Computed values

orthorhombic ReMoB2 in Amm2, orthorhombic by r2SCAN+rVV10 -> N(E) within ~0.2 eV of EF 0.421 states/eV per atom, mean carrier speed at the Fermi energy 6.405 10⁵ m/s
monoclinic strontium triarsenide in C2/m, monoclinic by DFT (PBEsol) -> formation energy per atom -0.61 eV atom⁻¹
trigonal Cs3ClBr2 in P-3m1, trigonal by DFT-LDA -> formation energy per atom -2.28 eV atom⁻¹
Si2C3 in I-4m2 by r2SCAN meta-GGA -> lowest optical phonon frequency at Γ (imaginary shown as negative) 226.1 cm⁻¹, Tr(κL)/3 at room temperature 67.03 W m⁻¹ K⁻¹, lattice thermal conductivity perpendicular to the c axis at room temperature 72.91 W m⁻¹ K⁻¹, direction-averaged lattice contribution to the thermal conductivity at room temperature with every element isotopically pure 71.36 W m⁻¹ K⁻¹
rhombohedral Cs2SeN2 in R-3m, rhombohedral by WC -> cell volume per atom 29.7 Å3/atom
monoclinic ZnAl2SnN4 in Pm, monoclinic by MS1 -> hole conductivity effective mass (directional harmonic mean) 0.528 mₑ
rhombohedral In3GaAsSb3 in R3m, rhombohedral by DFT (PBEsol) -> lowest optical phonon frequency at Γ (imaginary shown as negative) 28.59 cm⁻¹
cubic AgPdAl2 in Fm-3m, cubic by AM05 -> lowest optical phonon frequency at Γ (imaginary shown as negative) 108.6 cm⁻¹